Simulation summary

At the r2SCAN meta-GGA level, orthorhombic SnZnZrCd (space group Pmmm, orthorhombic) shows a formation enthalpy of -0.28 eV atom⁻¹.
At the r2SCAN meta-GGA level, tetragonal RuTi2Zr (space group P4/mmm, tetragonal) shows a formation enthalpy of -0.38 eV atom⁻¹.
According to BEEF-vdW, Ti3Pt3PbSi2 (space group Imm2) has a formation enthalpy of -0.67 eV atom⁻¹.
At the DFT-LDA level, Zr3Pd4Bi4 (space group I-42m) shows a formation enthalpy of -0.52 eV atom⁻¹.
At the optB88-vdW level, tetragonal Ti2Hf2CN3 (space group P4mm, tetragonal) shows a formation enthalpy of -1.90 eV atom⁻¹.
According to PET-OMat-S (machine-learned potential), tetragonal CuSbSn (space group P4/nmm, tetragonal) has a formation enthalpy of 0.07 eV atom⁻¹.
At the rev-vdW-DF2 level, rhombohedral Tl2CaO2 (space group R-3m, rhombohedral) shows a formation enthalpy of -1.71 eV atom⁻¹.
At the PET-OMAD-S (machine-learned potential) level, tetragonal Ga4P2BiSb (space group P-4m2, tetragonal) shows a formation enthalpy of -0.14 eV atom⁻¹.